monoclinic hafnium dioxide, Ba(Hf)-H(i) complex, spin magnetic moments of 1 and 0 μB in charge states -2 and -3, respectively | r2SCAN (remark: one charge is never the lowest (negative U); this method missed its lab check) | transition level above valence band (-2/-3) 1.77 eV | transition level below conduction band (-2/-3) 2.82 eV
MgZnSe2 (space group P-4m2, No. 115), Sb(Se) center, chemically ordered alloy | r2SCAN+rVV10 with HSE06 band edges (remark: a charge may not be stable; the host's gap may be too narrow; this method missed its lab check) | transition level above valence band (+2/+1) 0.33 eV | transition level below conduction band (+2/+1) 2.61 eV
cubic diamond (carbon), N(C)-V(C) complex, spin magnetic moments of 2 and 1 μB in charge states -1 and -2, respectively | DD-r2SCAN | transition level above valence band (-1/-2) 5.08 eV | transition level below conduction band (-1/-2) 0.51 eV
rhombohedral yttrium oxyfluoride, Re(Y) center | r2SCAN with HSE06 band edges (remark: spin-orbit coupling matters here, and is left out; less sure for a partly filled d or f shell; an unsure finite-size correction; the carriers may be the host's own; a charge may not be stable; the host's gap may be too narrow) | transition level above valence band (+4/+3) 0.99 eV | transition level below conduction band (+4/+3) 5.65 eV
oxygen interstitial defect in a-Ga-Zn-O, Ga/Zn = 1/2, at a site where it rests at charge 0 as a peroxide ion, with O bonded to Zn at 1.97 Å, Ga at 2.21 Å, Zn at 2.24 Å, and O bonded to Zn at 1.93 Å, Zn at 2.00 Å | HSE06 (remark: a learned potential made the glass; not checked against measurements, and a related check on crystals missed; one site in one model; includes a lasting rearrangement of the glass) | transition level above valence band (0/-2) 1.22 eV
Al2SbAs (space group P-4m2, No. 115), Sn(Sb) center, chemically ordered alloy | DD-RSH-CAM (remark: not converged with the cell's size; spin-orbit coupling matters here, and is left out; this method missed its lab check) | transition level above valence band (+1/0) 0.15 eV | transition level below conduction band (+1/0) 1.28 eV
InAl7N8 (space group Cm), interstitial Mn, an ordered alloy | HSE06 (remark: a lower state may be missing; less sure for a partly filled d or f shell; the host's gap may be too narrow; this method missed its lab check) | transition level above valence band (+3/+2) 0.32 eV | transition level below conduction band (+3/+2) 4.22 eV | transition level above valence band (+2/0) 3.52 eV | transition level below conduction band (+2/0) 1.02 eV
GaAlSb2 (space group P-4m2), Co on Al's site, an ordered alloy | r2SCAN+rVV10 with HSE06 band edges (remark: spin-orbit coupling matters here, and is left out; less sure for a partly filled d or f shell; this method missed its lab check) | transition level above valence band (0/-1) 0.11 eV | transition level below conduction band (0/-1) 0.99 eV
aluminum nitride, Cr(Al) center, spin magnetic moments of 1 and 2 μB in charge states +2 and +1, respectively | HISS (remark: this method missed its lab check) | transition level above valence band (+2/+1) 0.17 eV | transition level below conduction band (+2/+1) 6.45 eV
tetragonal PbTiO3 (space group P4mm), Ir on Ti's site | r2SCAN with HSE06 band edges (remark: spin-orbit coupling matters here, and is left out; less sure for a partly filled d or f shell; a charge may not be stable; a lower state may be missing; the host's gap is unsure) | transition level above valence band (-1/-3) 2.82 eV | transition level below conduction band (-1/-3) 0.24 eV
HZO (space group Pc, No. 7), S(O) center, on the O sublattice with 2 Hf and 1 Zr neighbours, average bond length 2.11 Å, total magnetization 0 μB for q = +2 and 1 μB for q = +1, in a metastable structure at q = +1 | HISS (remark: one charge is never the lowest (negative U); this method missed its lab check) | transition level above valence band (+2/+1) 3.02 eV | transition level below conduction band (+2/+1) 3.48 eV
GaAl3P4 (space group P-43m, No. 215), Sn(Ga) center, chemically ordered alloy | r2SCAN with HSE06 band edges + a hydrogenic model with r2SCAN's band mass (remark: not converged with the cell's size; this method missed its lab check) | transition level above valence band (+1/0) 2.16 eV | transition level below conduction band (+1/0) 0.15 eV
silicon, Bi(Si)-C(i) complex, spin magnetic moments of 1 and 0 μB in charge states 0 and -1, respectively | HSE06 | transition level above valence band (0/-1) 0.79 eV | transition level below conduction band (0/-1) 0.35 eV
vanadium on Mo's site beside O on Te's site in free-standing monolayer 2H-MoTe2 | r2SCAN+rVV10 (remark: the carrier is lower when delocalised; such values missed their lab check) | transition level above valence band (+1/0) -0.26 eV | transition level below conduction band (+1/0) 1.44 eV | transition level relative to the vacuum level (+1/0) -5.34 eV
zirconium orthosilicate (space group I41/amd, No. 141), C(Si) center | DD-RSH-CAM (remark: the carriers may be the host's own; a charge may not be stable) | transition level above valence band (+2/+1) 1.63 eV | transition level below conduction band (+2/+1) 6.36 eV
pair of chlorine atoms replacing neighboring selenium atoms on opposite faces of a free-standing 2H-phase WSe2 monolayer | HSE06 (remark: such values missed their lab check) | transition level above valence band (0/-1) 1.83 eV | transition level below conduction band (0/-1) 0.24 eV | transition level relative to the vacuum level (0/-1) -3.64 eV
rhombohedral molybdenum(IV) sulfide, Li(Mo) center | HSE06 (remark: a charge may not be stable) | transition level above valence band (-2/-3) 1.23 eV | transition level below conduction band (-2/-3) 0.07 eV
gallium(III) nitride, Li(Ga)-Li(i) complex, ground-state structure at each charge state q | HSE06 (remark: not checked against measurements) | transition level above valence band (+1/0) 0.26 eV | pressure coefficient of the transition level's height above the valence band (+1/0) -10 meV/GPa | pressure coefficient of the transition level's depth below the conduction band (+1/0) 48 meV/GPa
InAlP₂ (space group P-4m2), Bi incorporated on the Al sublattice | HSE06 (remark: spin-orbit coupling matters here, and is left out) | transition level above valence band (+2/+1) 0.40 eV | transition level below conduction band (+2/+1) 1.86 eV | transition level above valence band (+1/0) 0.91 eV | transition level below conduction band (+1/0) 1.35 eV
beta-silicon nitride, Hf(Si)-Si(N) complex, ground-state structure at each charge state q | DD-r2SCAN (remark: the pair may not be bound; not checked against measurements) | transition level above valence band (0/-1) 4.02 eV | pressure coefficient of the transition level's height above the valence band (0/-1) 0 meV/GPa | pressure coefficient of the transition level's depth below the conduction band (0/-1) 14 meV/GPa
Al7BN8 (space group Cm, No. 8), Fe(Al) center, ordered-alloy cell, site 4b, N coordination number 4, mean interatomic distance to these N atoms 1.90 Å | r2SCAN with HSE06 band edges (remark: less sure for a partly filled d or f shell; the carriers may be the host's own; a charge may not be stable; the host's gap may be too narrow; this method missed its lab check) | transition level above valence band (-1/-2) 4.63 eV | transition level below conduction band (-1/-2) 0.46 eV
a-SiO2 of ordinary density, built by bond switching, containing one interstitial Ag atom, lowest-energy site per supercell, averaged over supercells | DD-PBE0 on r2SCAN geometries (remark: not checked against measurements; the glass is a bond-switching model) | transition level above valence band (+2/+1) 0.35 eV | transition level above valence band (+1/0) 7.01 eV | transition level above valence band (0/-1) 8.00 eV
Ag_Mo defect in a free-standing 2H-MoSe2 monolayer | r2SCAN+rVV10 (remark: such values missed their lab check) | transition level above valence band (+1/0) 0.13 eV | transition level below conduction band (+1/0) 1.44 eV | transition level relative to the vacuum level (+1/0) -5.45 eV | transition level above valence band (0/-1) 1.11 eV | transition level below conduction band (0/-1) 0.46 eV | transition level relative to the vacuum level (0/-1) -4.47 eV
silicon carbodiimide nitride (space group Aea2, No. 41), P(i) center | r2SCAN with HSE06 band edges (remark: a lower state may be missing; the host's gap may be too narrow) | transition level above valence band (+1/0) 2.16 eV | transition level below conduction band (+1/0) 3.61 eV | transition level above valence band (0/-1) 2.79 eV | transition level below conduction band (0/-1) 2.98 eV
α-aluminium oxide, N(O)-V(O) complex, spin magnetic moments of 0 and 1 μB in charge states +3 and +2, respectively, metastable in charge state +2 | DD-r2SCAN (remark: it has rearranged away from the named sites) | transition level above valence band (+3/+2) 2.17 eV | transition level below conduction band (+3/+2) 7.98 eV
CH_Se in free-standing monolayer 1T-HfSe2 | HSE06 (remark: depends on the cell's size; a charge is only barely stable; such values missed their lab check) | transition level above valence band (+1/0) 0.13 eV | transition level below conduction band (+1/0) 1.24 eV | transition level relative to the vacuum level (+1/0) -6.01 eV
indium(III) phosphide, As(In) center, spin magnetic moments of 0 and 1 μB in charge states +2 and +1, respectively | HISS (remark: this method missed its lab check) | transition level above valence band (+2/+1) 0.85 eV | transition level below conduction band (+2/+1) 0.88 eV
an extra Au atom in organosilicate glass (SiCOH) with one methyl group to each Si, mean over cells' lowest sites | r2SCAN (remark: not checked against measurements; the glass is a bond-switching model; inside a band) | transition level above valence band (+2/+1) -0.66 eV
gallium(III) phosphide, Ir(Ga) center, spin magnetic moments of 1 and 0 μB in charge states +1 and 0, respectively | HISS (remark: the spin is unsure; this method missed its lab check) | transition level above valence band (+1/0) 0.75 eV | transition level below conduction band (+1/0) 1.80 eV
zinc telluride, V(Te) center, spin magnetic moments of 0 and 1 μB in charge states +2 and +1, respectively | HSE06 (remark: one charge is never the lowest (negative U)) | transition level above valence band (+2/+1) 1.56 eV | transition level below conduction band (+2/+1) 0.69 eV
Ga3AlP4 (space group P-43m), Ba on Ga's site, an ordered alloy | r2SCAN with HSE06 band edges (remark: this method missed its lab check) | transition level above valence band (+1/0) 0.35 eV | transition level below conduction band (+1/0) 1.94 eV | transition level above valence band (0/-1) 1.09 eV | transition level below conduction band (0/-1) 1.20 eV
monoclinic ZrO2 (space group P21/c), Tc on Zr's site, net spin 2 μB at charge -3 and 1 μB at charge -4, in a metastable form at charge -3 | HSE06 (remark: one charge is never the lowest (negative U)) | transition level above valence band (-3/-4) 4.85 eV | transition level below conduction band (-3/-4) 0.44 eV